At the rev-vdW-DF2//r2SCAN+rVV10 level, the reaction O-H* + Sn(tBu)(NMe2)3 → O-Sn(tBu)(NMe2)2* + HNMe2 (first ligand exchange) on α-cristobalite SiO2(101) with 4.9 single silanols per nm² (1.63 nm² cell) (remark: r2SCAN+rVV10 missed its lab check on barriers; no saddle was found; the barrier from the intact adsorbed state is unknown) shows an Ea,overall incl. desorption (largest energy increase from any state to a later one) of 0.32 eV.
According to rev-vdW-DF2, the reaction Mo(N(CH3)2)4* → Mo(CH3NCH2)(N(CH3)2)3* + H* on Mo(110) precovered with 4.6 H per nm² (1.75 nm² cell) has a carbon-hydrogen distance in the activated complex (bond being broken) of 1.48 Å, an abs(ν_imag) at the TS, rigid slab of 1060 cm⁻¹, a q_ads(TS), net Bader charge of -0.75 e and a change in forward activation energy on including zero-point energy of -0.15 eV.
At the optB88-vdW//rev-vdW-DF2 level, the reaction CH2CH* → CH2C* + H* on Si-terminated ZrSi2(021) (axes c < a < b) (remark: not checked against measurements) shows a surface reaction energy ΔE, each adsorbate in its own cell of 0.30 eV.
At the r2SCAN + a Boltzmann size-effect model level, MAX-phase V2GaC ((11-20) top surface, current in that plane and perpendicular to [1-100], single crystal with fully diffuse surfaces) (remark: not checked against measurements; its bulk resistivity comes from a calculation that missed its lab check) shows an electrical resistivity at T = 295 K for a square cross-section interconnect line with 5 nm width of 82.8 μΩ cm, an electrical resistivity at T = 295 K for a square cross-section interconnect line with 10 nm width of 62.5 μΩ cm and an electrical resistivity at T = 295 K for a square cross-section interconnect line with 20 nm width of 52.0 μΩ cm.
According to DFT-r2SCAN, GaN, layered hexagonal, buckling suppressed by constraint, Y dopant on 8.33% of cation sites (clamped to the wurtzite phase's (0001) plane at +1% biaxial strain, one quasi-random Ga44Y4N48 cell) (remark: not checked against measurements) has a relative energy (wurtzite film = 0) of 457.4 meV per formula unit.
According to DFT-r2SCAN, S substituting for W at the coincidence interface of tetragonal WSi2(110) with Ta-terminated WC-type TaN(0001) (substituting on the most open W site, one solute atom per 0.71 nm², matched at 4:9 surface cells, rotated by 0.2°, TaN strained by 3.1% and 2.3%) (remark: not checked against measurements; an idealized interface, with no sites tried inside the TaN; the solute relaxes over 1 Å off that site) has a bulk-to-segregation-site energy difference for the solute, substitutional in bulk WSi2 as reference (negative = exothermic segregation) of -3.45 eV.
According to ωB97M-V//ωB97X-D3(BJ), gaseous MoHF5 (name: pentafluorohydridomolybdenum) has a F 2p character of the orbital vacated on vertical ionization of 40 %, a H 1s character of the orbital vacated on vertical ionization of 33 %, a Mo 4d character of the orbital vacated on vertical ionization of 20 % and an rms radius of the orbital vacated by ionization without geometry relaxation of 1.6 Å.
At the LAK on r2SCAN geometries level, an O atom (bonded to 2 In, 1 Ga and 1 Zn; 2.54 Å from the defect) at interstitial H (charge -1; as H on metal; nearest metals In at 1.8 Å, Ga at 2.2 Å, Zn at 2.3 Å, In at 3.1 Å and In at 3.3 Å) in amorphous In-Ga-Zn oxide (In:Ga:Zn = 3:1:2) (remark: such values missed their lab check; a learned potential made the glass; usually not the lowest form at this charge) shows a C_Q(¹⁷O) of 3.27 MHz.
At the HISS level, fluorine interstitial defect in amorphous In-Ga-Zn oxide of metal composition In:Ga:Zn = 2:2:1 (at a site where it rests at charge -1 as a fluoride ion, with F bonded to In at 2.13 Å, In at 2.14 Å, Fermi level at the conduction band minimum, against ½F2) (remark: a learned potential made the glass; not checked against measurements; one site in one model) shows an E^f (q = -1) of -3.81 eV.
According to DFT-PBEsol, the band of the C-H stretch of CH2 bonded to two C (mixed with the antisymmetric C-H stretch of CH2 bonded to C and Si; one mode per cell) at the reacting site after the step Si-H* + Si(nPr)Cl3 → Si-Si(nPr)Cl2* + HCl on hydrogen-terminated silicon (100)-(2×1) with one hydrogen atom at each end of every dimer (1.2 nm² cell) (remark: the product may have lower forms) has a mean length of the bonds involved in the stretch of 1.107 Å.
According to r2SCAN+rVV10, a surface Ru atom (bonded to 6 Al and 4 Ru, and to Cl of the adsorbate; 0.1 Å above the adsorbate-free surface's top heavy atom; one of 2 alike) beside reacted AlCl3 (split into AlCl2 (on Ru) and Cl (on Al and Ru)) on clean RuAl(110) slab (coverage 1.00 per nm²) (remark: other products may be lower) has a shortest Ru–Al bond length of 2.52 Å, a Ru-Al bond length (max) of 2.68 Å, a smallest bonded Ru–Ru distance of 2.91 Å, a longest Ru–Ru bond length of 3.04 Å and a r(Ru_surf–Cl_ads) of 2.49 Å.
At the PBE0-D3(BJ) level, gaseous In(dmp)3 (dmp: 3-dimethylaminopropyl) shows a minimum In-C distance from the central atom to a ligand of 2.195 Å, a max. In-C bond length (central atom to ligand) of 2.213 Å, a minimum In-N distance from the central atom to a ligand of 2.575 Å, a max. In-N bond length (central atom to ligand) of 3.589 Å, an intrinsic atomic orbital charge on the central In of 0.77 e and a net Bader charge on the In center of 1.30 e.
According to r2SCAN+rVV10//rev-vdW-DF2, Al(CH3CH(CH2)CH3)Cp adsorbed on Al/Ir-terminated IrAl(110) (remark: the same calculation in rev-vdW-DF2 missed its lab check) has a reaction energy of formation from solid aluminum, gaseous CH4 and gaseous H2 of 5.69 eV.
According to DFT-PBEsol, Nb on Ga's site in wurtzite GaN (P63mc) (charge +2) (remark: from a small supercell, whose images affect the defect strongly) has a Nb–N interatomic distance (4 closest N neighbours) of 1.95 Å and a stretching force constant between niobium and each of its 4 nearest nitrogen atoms of 16.3 eV/Å².
At the r2SCAN+rVV10 level, the reaction Si-C + HF → Si-F + H-C of one molecule with one Si-C bond in organosilicate glass (SiCOH) with CH2 as a quarter of its bridges (modelled as Si32C16O48H32) (at one 1.85 Å bond picked as typical, with the attacked Si bonded to 2 O and 2 C, and the leaving C to 2 H and 2 Si at angles of 105°, 109° and 118° to the bond, with the molecule beside it, before it reacts) (remark: the glass is a bond-switching model) shows a partial charge of the attacked silicon from Bader analysis of 3.04 e, a leaving C Bader charge of -1.43 e, an atoms-in-molecules (AIM) net charge of the molecule's fluorine of -0.80 e and an atoms-in-molecules (AIM) net charge of the transferred hydrogen of 0.75 e.
At the scalar-relativistic PBE0 level, an isolated pair of neutral Ti and Co atoms (lowest electronic state found, head-on collision, by centre-of-mass energy) (remark: not checked against measurements) shows an apsis of the collision at 1000 eV of 0.509 Å and an apsis of the collision at 3000 eV of 0.3447 Å.
At the DFT-r2SCAN level, F at the coincidence heterointerface of Rh(111) on Si-terminated 3C-SiC(111) (most stable interstitial site, one solute atom per 0.75 nm², matched at 4:3 surface cells, rotated by 30°, SiC strained by 0.7% and 0.7%) (remark: not checked against measurements; an idealized interface, with no sites tried inside the SiC) shows a dopant or impurity segregation energy, bulk Rh substitutional site as zero (negative if trapped) of -0.99 eV.
At the r2SCAN+rVV10//rev-vdW-DF2 level, the reaction Ru(MeCp)2(g) → Ru(s) + 17/2 C(s) + 7/2 CH4(g) (remark: this method missed its lab check, putting depositions too far uphill) shows a reaction energy from total electronic energies of -4.58 eV, a ΔG_rxn (200 °C, each gas at 1 bar) of -6.10 eV, a ΔG_rxn (300 °C, each gas at 1 bar) of -6.38 eV and a ΔG_rxn (400 °C, each gas at 1 bar) of -6.65 eV.
According to DFT-r2SCAN, an O vacancy near the interface of Al2O3 on cation-terminated In0.5Ga0.5As(001) (5.8 Å into the amorphous Al2O3 from interface 1, the upper cation-terminated (001) face of In0.5Ga0.5As against Al2O3, total charge +1, reaction: H in the O vacancy → the vacancy + H on a nearby anion) (remark: one path at one site in one model; the products have a lower arrangement; only H's modes are counted; not checked against measurements) has a ZPE correction to Ea,fwd with ordinary hydrogen (protium) of -0.052 eV, a ΔE_ZPE‡ (forward, D) of -0.037 eV, a zero-point correction to the reverse barrier with hydrogen of -0.129 eV, a ΔZPE of the reverse barrier with deuterium of -0.091 eV, a zero-point energy contribution to ΔE of reaction, with hydrogen of 0.077 eV and a reaction-energy shift from zero-point motion for ²H of 0.054 eV.
According to r2SCAN ΔSCF on r2SCAN+rVV10 geometries, a surface W atom (bonded to H and 10 W, and to Si of the adsorbate; 0.1 Å above the adsorbate-free surface's top heavy atom) beside reacted SiH(NMe2)3 (split into C6H18N3Si (on W) and H (on W)) on bare W(110) (coverage 0.88 per nm²) (remark: its lab check passed, but had no case like this; other products may be lower) has a W 4f7/2 core-electron binding energy (CEBE) from EF on a scale anchored to one measured line of 31.08 eV, a binding energy offset of the tungsten 4f7/2 photoemission peak from the substrate's own peak of -0.31 eV, an initial-state contribution to the substrate-referenced tungsten 4f7/2 binding-energy shift of -0.29 eV and a relaxation contribution to the W 4f7/2 chemical shift with respect to the substrate peak of -0.02 eV.
According to HSE06 on r2SCAN geometries, cobalt interstitial in amorphous CaMgSi2O6 (charge +3, Fermi level at mid-gap, mean over cells' lowest sites) (remark: not checked against measurements; a learned potential made the glass) has a solution energy referenced to the isolated Co atom of -1.61 eV.
At the DFT-HSE06 level, a Si DB backed by three N atoms near the interface of Si3N4 with the polar faces of GaN (1.0 Å into the amorphous Si3N4 from interface 2, the N face, (000-1), of GaN against Si3N4, total charge 0, reaction: Si-H → bare Si + H on a nearby anion) (remark: one path at one site in one model; the bonds that change differ from those named; not checked against measurements) shows an ETS − EIS of 1.93 eV, a reverse activation energy of 0.68 eV and a reaction energy (negative = exothermic) of 1.25 eV.
At the HSE06-D3(BJ)//r2SCAN+rVV10 level, the reaction OH* + EtSH → SEt* + H2O (surface group's replacement) on hydroxylated (001) surface of anatase TiO2, bearing 4.7 terminal OH groups per square nanometre (1.28 nm² cell) (remark: not checked against measurements) shows an adsorption energy before reaction, E(adsorbed) − E(separated) of -0.76 eV, an energy change on going from the separated reactants to the separated products of 0.18 eV, an energy of the adsorbed products relative to the separated reactants, before desorption of -0.07 eV and a desorption energy of the gaseous product of 0.26 eV.
At the ωB97M-V//ωB97X-D3(BJ) level, the gas-phase dissociation GaH(OMe) → Ga(OMe) + H (remark: not checked against measurements) shows a 0 K bond dissociation energy of 0.99 eV.